{"formula": "TaAl", "sg": "P4/mmm", "case": "+2% uniaxial strain along [001]", "xc": "PET-OMat-S (machine-learned potential)", "cell volume per atom [Å^3/atom]": 17}
{"formula": "anti-CdI2-type Ta2C", "xc": "DFT (LDA)", "density of states within about 0.2 eV of the Fermi energy [states/eV per atom]": 0.236, "⟨vF⟩ [10⁵ m/s]": 3.946}
{"formula": "ordered Si0.5Ge0.5", "sg": "Pmma", "case": "at a pressure of 6 GPa", "xc": "GFN1-xTB (tight binding)", "lowest ω_opt(Γ) (< 0 if imaginary) [cm^-1]": 23.04}
{"formula": "WSeS", "sg": "Cm", "case": "(001) biaxial strain, ε = +2%", "xc": "GFN1-xTB (tight binding)", "cell volume per atom [Å^3/atom]": 18}
{"formula": "4H-GaSe", "xc": "PBE+D3(BJ)", "lowest ω_opt(Γ) (< 0 if imaginary) [cm^-1]": 12.83}
{"formula": "ZrO2", "sg": "Ccce", "case": "in the unit cell of TiO2", "xc": "DFT (PBEsol)", "total (electronic + ionic) dielectric constant": 31, "experiment": "unstrained ZrO2 (phase not stated): static permittivity = 25 (approximate value)"}
{"formula": "Ba2SrTi3O9", "sg": "P-3m1", "xc": "DFT (PBEsol)", "cell volume per atom [Å^3/atom]": 12}
{"formula": "YSc3Al3N7", "sg": "R3m", "xc": "PET-OMAD-S (machine-learned potential)", "remark": "without LO-TO splitting", "ω_max(Γ) [cm^-1]": 711}
{"formula": "GeSi2O6", "sg": "C222", "xc": "revPBE", "computed bandgap [eV]": 4.6}
{"formula": "ScIn2GaO6", "sg": "R3", "case": "-3.6% biaxial strain in the (0001) plane, other dimensions held", "xc": "DFT (PBE)", "remark": "without LO-TO splitting", "ω_max(Γ) [cm^-1]": 670}
{"formula": "ZrSiO4", "sg": "P-421m", "xc": "DFT (PBE)", "lowest ω_opt(Γ) (< 0 if imaginary) [cm^-1]": 36.08, "mean electronic dielectric constant ε∞": 4.617, "direction-averaged n(0)": 2.149, "signed birefringence (nε − nω)": 0.108, "experiment": "ZrSiO4 (phase not stated): electronic permittivity = 3.8 (from refractive index squared); ZrSiO4 (zircon, I41/amd): refractive index = 1.92 (visible light), size of the birefringence = 0.055 (at 589 nm)"}
{"formula": "CuCo2BiO4", "sg": "C2/m", "xc": "DFT (PBEsol)", "heat of formation [eV atom⁻¹]": -0.9}